Computed values

r²SCAN predicts that a germanium substitutional on phosphorus (Ge<sub>P</sub>) in InAlPAs (space group P-4m2, #115) (1 in every 8 substituted) has an a-axis length of 4.080 angstrom, a lattice constant c of 11.73 angstrom, an average nearest-neighbor distance at the 4-coordinate dopant site of 2.542 angstrom and a volume change per atom of 0.864 %.
r²SCAN predicts that In8P6AsSb (space group Amm2) has an a-axis length of 8.507 angstrom, a lattice parameter b of 8.508 angstrom and a lattice constant c of 12.01 angstrom.